DFT results

[r2SCANh+SOC] ordered Hf0.5Zr0.5GeO4 in Cm, pressurized to 5 GPa: volume = 11.8 Å³/atom
[rVV10] NiAsS4 in C2/m: lowest optical phonon at the zone centre (negative if imaginary) = 125.3 cm⁻¹
[M06-SX] K2FeGeTe4 in I-42m, ε_[001] = +1%, uniaxial (remark: doubtful: the cell isn't fully relaxed): theoretical band gap = 1.23 eV
[DFT (LDA)] ordered HgS0.25Se0.25Te0.5 in R3m, at the lattice parameters of Cd4SSeTe2: density of states within about 0.2 eV of the Fermi level = 0.055 states/eV per atom
[hybrid DFT (HSE06)] MnCdCl2 in C2/m (remark: doubtful: it relaxed to a cell whose proportions differ from the given one's by over 8%): energy of formation = -1.06 eV/atom
[hybrid DFT (HSE06)] PbGe5 in Imm2: lowest optical phonon at the zone centre (negative if imaginary) = 49.50 cm⁻¹
[optPBE-vdW] CdSe in P6222: density of states within about 0.4 eV of the Fermi level = 0.088 states/eV per atom
[DFT-PBEsol] CoCuSn4 in P4/mmm: resistivity times mean free path, ρλ (along c) = 12.23 10⁻¹⁶ Ω m²
[GFN1-xTB (tight binding)] TiS2 in R3m (remark: doubtful: it relaxed to a cell whose proportions differ from the given one's by over 8%): lowest optical phonon at the zone centre (negative if imaginary) = 145.9 cm⁻¹
[hybrid DFT (HSE06)] SrSn2 in P-3m1: volume = 33.1 Å³/atom
[r2SCAN+D3(BJ)] Sc2SbAsO6 in R3m: theoretical band gap = 4.22 eV
[MACE-MPA-0 (machine-learned potential)] Mg4As2O in I4/mmm: lowest optical phonon at the zone centre (negative if imaginary) = 82.99 cm⁻¹
[hybrid DFT (HSE06)] InB5P6 in R3 (remark: without LO-TO splitting): top optical phonon = 792 cm-1
[HISS] Lu3C in Immm: transverse speed of sound in a polycrystal = 2.218 km/s, elastic Debye temperature = 254.9 K
[Stillinger-Weber (force field)] ordered Cd0.5Hg0.25Zn0.25Te in P-4m2: shear modulus (Hill average) = 18.34 GPa, Young's modulus (Hill average) = 48.44 GPa, elastic constant C11 = 74.54 GPa, elastic constant C12 = 27.26 GPa, elastic constant C13 = 34.66 GPa, elastic constant C33 = 63.18 GPa
[r2SCAN+rVV10] SnPbGe2Te6 in P312: volume = 33.4 Å³/atom
[DFT-PBEsol] InGa3Al2P6 in P3m1: transverse speed of sound in a polycrystal = 3.480 km/s, elastic Debye temperature = 417.4 K
[r2SCAN+D3(BJ)-ATM+SOC] BeCdZn2Te4 in R3m: theoretical smallest direct gap = 1.371 eV
[DFT (LDA)] Co2SbAsS2 in P21, +3% uniaxial strain along [001], other dimensions held: theoretical smallest direct gap = 0.635 eV
[DFT (r2SCAN)] BeCu2SiTe4 in I-42m: mean electron mass = 0.26 m_e
[PET-OMAD-S (machine-learned potential)] CuInPbTe3Se in P1, at the lattice parameters of CuInSnTe3Se (remark: without LO-TO splitting): top optical phonon = 204 cm-1
[PBEsol+D3(BJ)] Ge5C3 in I-42m (remark: doubtful: it includes the strain energy of another functional's geometry): energy of formation = 0.49 eV/atom
[BEEF-vdW] TaNi6Ga in P4/mmm: density of states within about 0.2 eV of the Fermi level = 0.220 states/eV per atom
[RS-DDH] AgC2N3 in Cmcm: theoretical band gap = 4.58 eV